Q: What does DFT-r2SCAN give for CuCoGa₄S₈ in C2?
A: The volume is 20.3 Å³ per atom.